First-principles data

Q: What does r²SCAN+rVV10 give for the (11$\bar{2}$1) surface of Al$_{2}$B$_{6}$Sc (P6/mmm)?
A: The specific surface energy is 2.10 J m⁻².

Task: estimate the DFT-r2SCAN result for the (2$\bar{1}$$\bar{1}$6) surface of Bi$_{6}$O$_{8}$S (R$\bar{3}$) (remark: perhaps lowered by a distortion).
Answer: specific surface energy 0.28 J m⁻²

Task: estimate the DFT-PBEsol result for the (221) surface of A15 Nb$_{3}$Pt.
Answer: specific surface energy 2.78 J m⁻²

Task: estimate the DFT-r2SCAN result for the (101) surface of CaNiAs (I41md) (no spin).
Answer: specific surface energy 1.15 J m⁻²

Q: What does DFT-r2SCAN give for the (010) surface of Al$_{2}$B$_{2}$CoMn$_{2}$ (Cmmm)?
A: The specific surface energy is 1.90 J m⁻².

Q: What does DFT-r2SCAN give for the (011) surface of C$_{2}$OZr$_{6}$ (Pnnm)?
A: The specific surface energy is 2.00 J m⁻².

Q: What does DFT-r2SCAN give for the (20-21) surface of TiReB (P-62m)?
A: The specific surface energy is 2.91 J m⁻².

Q: What does DFT-r2SCAN give for the (121) surface of AgCu$_{4}$ (I4/m)?
A: The specific surface energy is 1.34 J m⁻².

Q: What does DFT-r2SCAN give for the (111) surface of ScRh3B (Pm-3m)?
A: The specific surface energy is 2.30 J m⁻².

Task: estimate the DFT-r2SCAN result for the (311) surface of sulvanite-type Cu$_{3}$NbTe$_{4}$ (remark: may be polar).
Answer: specific surface energy 0.54 J m⁻²

Task: estimate the DFT-r2SCAN result for the (010) surface of Zr3CAs (Cmcm).
Answer: specific surface energy 1.57 J m⁻²

Q: What does DFT-r2SCAN give for the (30-1) surface of Li2Al2Se3S (C2)?
A: The specific surface energy is 0.62 J m⁻².

Task: estimate the r²SCAN+rVV10 result for the (001) surface of Bi$_{3}$La$_{4}$Te (I4/mmm).
Answer: specific surface energy 0.64 J m⁻²

Task: estimate the DFT-r2SCAN result for the (001) surface of BaGaN (P4/nmm).
Answer: specific surface energy 0.41 J m⁻²

Task: estimate the DFT-r2SCAN result for the (02$\bar{2}$1) surface of Al$_{2}$NbTi$_{3}$ (P$\bar{3}$m1).
Answer: specific surface energy 2.33 J m⁻²

Task: estimate the DFT-r2SCAN result for the (114) surface of Ni$_{3}$Pt$_{4}$Ta (I4/mmm).
Answer: specific surface energy 1.96 J m⁻²